Calculated properties

crystal  space group  functional  volume [Å³/atom]
Ge1 W3  Pm-3n  HSE06 hybrid DFT  15.2